First-principles data

- Sn₂PtS₃Se₃ (P3m1), +2.4% uniaxial strain along [0001]: rVV10 minimum optical phonon frequency ω_min at the Γ point (imaginary modes negative) 19.59 cm⁻¹
- RhAg₅ (P4/mmm): HSEsol minimum optical phonon frequency ω_min at the Γ point (imaginary modes negative) 54.53 cm⁻¹
- Ca₂N₂S (C2/c), +1.6% uniaxial strain along [010], other dimensions held: r²SCAN minimum optical phonon frequency ω_min at the Γ point (imaginary modes negative) 92.65 cm⁻¹
- RhPt5 (C2/m): GGA-PBEsol minimum optical phonon frequency ω_min at the Γ point (imaginary modes negative) 73.90 cm⁻¹